First-principles data

1. TaNbMoP3 [Cm, No. 8], neutral Mo_Ta, 36-atom supercell, referenced to the pure elements: HSE06 (remark: doubtful: it includes the strain energy of another functional's geometry) ΔE_f 0.9 eV
2. MgAg2SiTe4 [I-42m], (100) surface, 15.7 Å film: SCAN conduction band minimum below the vacuum level 4.9 eV
3. Y8Ge3PS4 [R-3m], neutral S vacancy (site 1 of 2), 32-atom cell, from the pure elements: HSE06 (remark: doubtful: it includes the strain energy of another functional's geometry) ΔE_f 4.9 eV
4. Pu2O3 [P-3m1], neutral H interstitial, 30-atom cell: PBEsol (remark: doubtful) DOS near E_F (about ±0.4 eV) 1.664 states/eV per atom, spin polarization near E_F 99.99 %
5. (1 0 0)-oriented YCuS2 surface [Pnma, No. 62], film 19.9 angstroms in thickness: PBEsol ionization energy 5.5 eV
6. CaAuP [P63/mmc, No. 194]: r²SCANh theoretical max. energy gap near E_F 0.225 eV, theoretical HOMO-LUMO gap 0.225 eV
7. zeta-Nb2O5, Pt_Nb, 1/8 substitution: PBEsol (remark: doubtful) theoretical max. energy gap near E_F 1.789 eV; vs measured: undoped Nb2O5 (amorphous): band gap 3.4 eV
8. Zr6FeSi2 [P31m, No. 157], Pb_Si, 1/6 substitution: PBEsol substitution energy E_sub 1.5 eV
9. In4NP2As [Pm, No. 6], neutral V_In (site 1 of 4), 32-atom supercell, referenced to the pure elements: LDA (remark: doubtful: it includes the strain energy of another functional's geometry) ΔE_f 3.2 eV
10. TiSnPt2S8 [P2/m, No. 10], neutral Sn_S (site 4 of 4), 24-site supercell: rVV10 theoretical HOMO-LUMO gap 0.000 eV
11. K2CdSnS4 [I-42m, No. 121]: SevenNet-l3i5 (machine-learned potential) (remark: without LO-TO splitting) top zone-centre optical mode 329 cm^-1
12. Fe13Ge3 [Pm-3m, No. 221]: PBEsol+DMFT long-time d-shell moment in the paramagnet (maximum over sites) 2.424 μB, maximum instantaneous local moment of a d shell 2.655 μB
13. (0 0 1)-oriented tetragonal CsO2 surface [I4/mmm, No. 139], film 10.7 angstroms in thickness: PBEsol DOS near E_F (about ±0.2 eV) 2.320 states/eV per atom
14. (0 1 0)-oriented Ba3Zn4Ge2 surface [C2/m, No. 12], film 6.6 angstroms in thickness: HSE06 (remark: doubtful: it includes the strain energy of another functional's geometry) surface energy γ 0.7 J/m^2
15. Hf3STe5 [P3m1, No. 156], Se_Te (site 5 of 5), 1/20 substitution: PET-OMat-S (machine-learned potential) (remark: doubtful: it includes the strain energy of another functional's geometry) substitution energy E_sub -0.7 eV
16. FeN2 [Pnnm, No. 58], Zn_Fe, 1/8 substitution: PBEsol DOS near E_F (about ±0.4 eV) 0.716 states/eV per atom